DFT results

r²SCAN+rVV10 run on K2Pb2Se3(021) slab [C2/c, No. 15] finished: surface formation energy = 0.37 J/m2
G0W0@r²SCAN run on AuCs3Sn4 [Pmmn, No. 59], start: r²SCAN finished: minimum direct gap from r²SCAN-based G₀W₀ = 1.47 eV, offset of the smallest direct gap above the band gap in G0W0 starting from r2SCAN = 0.22 eV
r²SCANh run on AsRb3S3 [P213, No. 198] finished: calculated electronic band gap = 3.51 eV
AFQMC on cohesion (with the RPA's size correction) run on Ag3Cl2F [I4/mmm] finished: E_coh (AFQMC) = 2.84 eV per atom, ratio of the correlation contribution to the total cohesive energy = 41 %
r2SCAN meta-GGA run on FeCoSi [Pnma], (100) surface finished: electron work function = 4.41 eV
G0W0@r²SCAN, before the exciton run on SrB4S7 [Pmn21] finished: one-shot GW bandgap before subtracting the exciton binding energy = 4.37 eV
r2SCAN meta-GGA run on Pd3Ge [I4/mcm] finished: crystallographic density D_x = 10.93 g cm⁻³, decomposition energy (negative if stable) = 21 meV per atom, cohesive energy of the solid = 4.46 eV per atom, DOS at the Fermi level = 0.15 per eV per atom
r2SCAN meta-GGA run on GeIrO4 [Cmmm, No. 65] (remark: the magnetic order is undecided) finished: total magnetic moment per atom = 0.00 μB/atom
r²SCAN+U run on O24Ti15V [P1, No. 1] finished: modulus of elasticity in shear = 74 GPa, Young's modulus = 198 GPa
HSE06 hybrid DFT run on SrMgH4 [Cmc21] finished: calculated min. direct gap = 4.25 eV, calculated band gap with SOC = 3.69 eV
HSE06 hybrid DFT run on O7PbTi3 [P21/m, No. 11] finished: formation energy per atom = -2.84 eV per atom
r²SCAN+rVV10 run on AsTeZr [Immm, No. 71] finished: crystallographic density D_x = 7.15 g cm⁻³, cohesive energy of the solid = 4.88 eV per atom, DOS at the Fermi level = 0.09 per eV per atom